Calculated properties

We ran transition-state theory on r2SCAN+rVV10 on the reaction Si-O + HBr → Si-Br + H-O of one molecule with one Si-O bond in a-Hf₂Si₂O₅N₂ (at one 1.67 Å bond picked as typical, with the attacked Si bonded to 2 O and 2 N, and the leaving O to 2 Si at an angle of 129° to the bond) (remark: not checked against measurements; a learned potential made the glass; other bonds change too; may be several orders of magnitude too high; the search is unsure in glasses with a metal; the highest of 2 saddles; no tunnelling or back reaction) and found that its log10 of the rate per bond in s⁻¹ (in equilibrium with the gas at 1 bar, 25 °C) is -30.4.
When the reaction La-O + NH3 → La-NH2 + H-O of one molecule with one La-O bond in amorphous La2Hf2O7 (at one 2.55 Å bond picked as typical, with the attacked La bonded to 8 O, and the leaving O to 1 Hf and 3 La at angles of 101°, 111° and 115° to the bond) is calculated with transition-state theory on r2SCAN+rVV10 (remark: not checked against measurements; a learned potential made the glass; other bonds change too; may be several orders of magnitude too high; the search is unsure in glasses with a metal; the attacked bond doesn't fully break; includes a lasting rearrangement of the glass; a higher saddle may lie on the way; no tunnelling or back reaction), the log10 of the rate per bond in s⁻¹ (in equilibrium with the gas at 1 bar, 25 °C) is -23.5.
We ran transition-state theory on r2SCAN+rVV10 on the reaction Ge-Ge + NH3 → Ge-NH2 + H-Ge of one molecule with one Ge-Ge bond in a-GeSe (at one 2.64 Å bond picked as typical, with the attacked Ge bonded to 2 Se and 1 Ge, and the leaving Ge to 2 Se and 2 Ge at angles of 109°, 111° and 131° to the bond) (remark: not checked against measurements; a learned potential made the glass; other bonds change too; includes a lasting rearrangement of the glass; no tunnelling or back reaction) and found that its log10 of the rate per bond in s⁻¹ (in equilibrium with the gas at 1 bar, 400 °C) is -11.7 and its log10 of the rate per bond in s⁻¹ (in equilibrium with the gas at 1 bar, 900 °C) is -4.4.
We ran transition-state theory on r2SCAN+rVV10 on the reaction Ti-O + H2 → Ti-H + H-O of one molecule with one Ti-O bond in a-SrTiO₃ (at one 1.74 Å bond picked as typical, with the attacked Ti bonded to 5 O, and the leaving O to 1 Ti and 3 Sr at angles of 111°, 127° and 142° to the bond) (remark: not checked against measurements; a learned potential made the glass; other bonds change too; the search is unsure in glasses with a metal; reducing the cations instead may be far more favourable; the attacked bond doesn't fully break; no tunnelling or back reaction) and found that its log10 of the rate per bond in s⁻¹ (in equilibrium with the gas at 1 bar, 400 °C) is -5.6 and its log10 of the rate per bond in s⁻¹ (in equilibrium with the gas at 1 bar, 900 °C) is -0.4.
When the reaction Zn-O + CH3OH → Zn-OCH3 + H-O of one molecule with one Zn-O bond in amorphous Zn2SiO4 (at one 2.11 Å bond picked as typical, with the attacked Zn bonded to 4 O, and the leaving O to 1 Si and 3 Zn at angles of 83°, 85° and 125° to the bond) is calculated with transition-state theory on r2SCAN+rVV10 (remark: not checked against measurements; a learned potential made the glass; other bonds change too; the search is unsure in glasses with a metal; a higher saddle may lie on the way; no tunnelling or back reaction), the log10 of the rate per bond in s⁻¹ (in equilibrium with the gas at 1 bar, 400 °C) is -13.1 and the log10 of the rate per bond in s⁻¹ (in equilibrium with the gas at 1 bar, 900 °C) is -6.2.
When the reaction Al-O + H2 → Al-H + H-O of one molecule with one Al-O bond in a-LaAlO₃ (at one 1.81 Å bond picked as typical, with the attacked Al bonded to 5 O, and the leaving O to 2 Al and 1 La at angles of 114° and 125° to the bond) is calculated with transition-state theory on r2SCAN+rVV10 (remark: not checked against measurements; a learned potential made the glass; other bonds change too; may be several orders of magnitude too high; the search is unsure in glasses with a metal; the attacked bond doesn't fully break; no tunnelling or back reaction), the log10 of the rate per bond in s⁻¹ (in equilibrium with the gas at 1 bar, 25 °C) is -36.4.
When the reaction Ga-O + CH3OH → Ga-OCH3 + H-O of one molecule with one Ga-O bond in a-InGaZnO₄ (at one 1.86 Å bond picked as typical, with the attacked Ga bonded to 5 O, and the leaving O to 2 Ga, 1 In and 1 Zn at angles of 91°, 100° and 158° to the bond) is calculated with transition-state theory on r2SCAN+rVV10 (remark: not checked against measurements; a learned potential made the glass; other bonds change too; may be several orders of magnitude too high; the search is unsure in glasses with a metal; the attacked bond doesn't fully break; includes a lasting rearrangement of the glass; no tunnelling or back reaction), the log10 of the rate per bond in s⁻¹ (in equilibrium with the gas at 1 bar, 25 °C) is -42.1.
When the reaction Hf-O + H2 → Hf-H + H-O of one molecule with one Hf-O bond in a-HfAl₂O₅ (at one 2 Å bond picked as typical, with the attacked Hf bonded to 7 O, and the leaving O to 1 Al and 2 Hf at angles of 103° and 121° to the bond) is calculated with transition-state theory on r2SCAN+rVV10 (remark: not checked against measurements; a learned potential made the glass; may be several orders of magnitude too high; the search is unsure in glasses with a metal; the attacked bond doesn't fully break; no tunnelling or back reaction), the log10 of the rate per bond in s⁻¹ (in equilibrium with the gas at 1 bar, 25 °C) is -32.6.
When the reaction Si-Si + CH3OH → Si-OCH3 + H-Si of one molecule with one Si-Si bond in hydrogenated amorphous silicon, with 10% H (modelled as H12Si108) (at one 2.36 Å bond picked as typical, with the attacked Si bonded to 4 Si, and the leaving Si to 4 Si at angles of 88°, 102° and 111° to the bond) is calculated with transition-state theory on r2SCAN+rVV10 (remark: not checked against measurements; a learned potential made the glass; some cells of the glass have a lower form; the highest of 3 saddles; no tunnelling or back reaction), the log10 of the rate per bond in s⁻¹ (in equilibrium with the gas at 1 bar, 400 °C) is -17.9 and the log10 of the rate per bond in s⁻¹ (in equilibrium with the gas at 1 bar, 900 °C) is -8.4.
When the reaction Nb-O + H2S → Nb-SH + H-O of one molecule with one Nb-O bond in a-Nb₂O₅ (at one 2.01 Å bond picked as typical, with the attacked Nb bonded to 5 O, and the leaving O to 2 Nb at an angle of 141° to the bond) is calculated with transition-state theory on r2SCAN+rVV10 (remark: not checked against measurements; a learned potential made the glass; other bonds change too; the search is unsure in glasses with a metal; the attacked bond doesn't fully break; no tunnelling or back reaction), the log10 of the rate per bond in s⁻¹ (in equilibrium with the gas at 1 bar, 400 °C) is -2.9 and the log10 of the rate per bond in s⁻¹ (in equilibrium with the gas at 1 bar, 900 °C) is 0.5.
We ran transition-state theory on r2SCAN+rVV10 on the reaction Al-O + NH3 → Al-NH2 + H-O of one molecule with one Al-O bond in a-Al₃O₃N (at one 1.98 Å bond picked for a low transition state, with the attacked Al bonded to 4 O and 1 N, and the leaving O to 3 Al at angles of 89° and 138° to the bond) (remark: not checked against measurements; a learned potential made the glass; other bonds change too; the search is unsure in glasses with a metal; rough, as the saddle's unstable mode wasn't resolved; the attacked bond doesn't fully break; a higher saddle may lie on the way; no tunnelling or back reaction) and found that its log10 of the rate per bond in s⁻¹ (in equilibrium with the gas at 1 bar, 400 °C) is -3.7 and its log10 of the rate per bond in s⁻¹ (in equilibrium with the gas at 1 bar, 900 °C) is -0.4.
When the reaction Ca-O + NH3 → Ca-NH2 + H-O of one molecule with one Ca-O bond in a-CaMgSi₂O₆ (at one 2.41 Å bond picked as typical, with the attacked Ca bonded to 7 O, and the leaving O to 1 Si and 3 Ca at angles of 98°, 101° and 161° to the bond) is calculated with transition-state theory on r2SCAN+rVV10 (remark: not checked against measurements; a learned potential made the glass; other bonds change too; the search is unsure in glasses with a metal; the attacked bond doesn't fully break; includes a lasting rearrangement of the glass; no tunnelling or back reaction), the log10 of the rate per bond in s⁻¹ (in equilibrium with the gas at 1 bar, 400 °C) is -5.9 and the log10 of the rate per bond in s⁻¹ (in equilibrium with the gas at 1 bar, 900 °C) is -1.2.